formula, symmetry, system, theory, largest spin moment on one atom [μB]
OsS2Br12, C2/m, at 0.5 GPa, HISS, 1.488